DFT results

r2SCAN with HSE06 band edges run on Pb on AlGaN2(10-10) (remark: this method failed its lab check) finished: E_c − E_F at the interface = 2.17 eV, E_F − E_v at the interface = 2.02 eV
HSE06 + spin-orbit coupling run on junction between In0.75Ga0.25As0.8125Sb0.1875 and In0.25Al0.4375Ga0.3125Sb, pseudomorphic on GaSb(110) finished: conduction band offset (second layer relative to the first layer) = 1.173 eV, valence band offset (first layer relative to the second layer) = -0.347 eV, computed E_g(first layer) = 0.093 eV, computed E_g(second layer) = 0.919 eV
r2SCAN+rVV10 with HSE06 band edges run on Im-3m Fe(110) on Pmc21 ScAlN2(110) [wurtzite (10-10)] (remark: this method failed a lab check: a barrier's change between two metals on one substrate) finished: E_c − E_F at the interface = 1.81 eV, E_F − E_v at the interface = 2.40 eV
r2SCAN with HSE06 band edges run on Pt2Sn3 in contact with ZnO(0001) (remark: this method failed its lab check) finished: E_c − E_F at the interface = -0.10 eV, E_F − E_v at the interface = 2.60 eV